Simulation summary

LAK on r2SCAN geometries gives an O atom (bonded to 1 In, 1 Ga and 1 Zn; 3.64 Å from the defect) at interstitial H (charge +1; as a hydroxyl; nearest metals Zn at 2.3 Å, Ga at 2.5 Å, Zn at 2.6 Å, Ga at 2.7 Å and Zn at 3.4 Å) in amorphous InGaZnO4 (remark: such values missed their lab check; a learned potential made the glass) a quadrupole coupling C_Q of ¹⁷O of 2.49 MHz.

r²SCAN predicts that an O atom (bonded to 1 Ga and 2 Zn; 3.09 Å from the defect) at interstitial H (charge -1; as H on metal; nearest metals Ga at 1.6 Å, Ga at 2.2 Å, Ga at 3.0 Å, Zn at 3.1 Å and Zn at 3.3 Å) in a-GaZnO (Ga:Zn = 1:1) (remark: such values missed their lab check; a learned potential made the glass; usually not the lowest form at this charge) has a quadrupole coupling C_Q of ¹⁷O of -3.22 MHz and a field-gradient asymmetry η of 0.49.